DFT results

Na2Cu2ZrS4 (C2/m)
functional: r²SCAN
formation energy: -1.24 eV atom⁻¹

Ba3Mg2CdO6 (C2)
functional: r²SCAN
formation energy: -2.54 eV atom⁻¹

Cd2HgZnSe4 (Cm)
functional: r²SCAN
formation energy: -0.64 eV atom⁻¹

Mg2ZrO4 (C2/m)
functional: SCAN+rVV10
remark: doubtful: it includes the strain energy of another functional's geometry
formation energy: -3.33 eV atom⁻¹

BiSb3Se6 (Pmn21)
functional: PET-OMat-S+D3(BJ) (machine-learned potential)
formation energy: -0.30 eV atom⁻¹

Ba4Zn3AgGe4 (I-42m)
functional: BEEF-vdW
formation energy: -0.45 eV atom⁻¹

Zn4GaSi (Pmmm)
functional: r²SCAN
formation energy: 0.19 eV atom⁻¹

HfCuSn (P63mc)
functional: HSE
formation energy: -0.33 eV atom⁻¹